DFT results

Crystal, Case, Functional, Remark, Length of the shortest carbon–hydrogen bond [Å], C-H bond length (max) [Å], Length of the C–N bond [Å], d(C–C) [Å], Height above the topmost non-hydrogen atom of the adsorbate-free surface [Å]
amorphous SiO2 with a surface OH density of 4.1 nm⁻², "C atom (in a molecule with no bond to the surface; bonded to 2 H, N and C) of intact adsorbed BuNH2, coverage 0.69 per nm²", r2SCAN+rVV10, "one small patch, and a learned potential made the glass; the surface is metastable, as it has a lower form", 1.09, 1.10, 1.48, 1.52, 0.6